Calculated properties

1. MnRh₄Al₃ (I4/mmm): r2SCAN volume 13.4 Å³/atom
2. RhGeRuO₆ (P4₂nm): r2SCAN volume 10.1 Å³/atom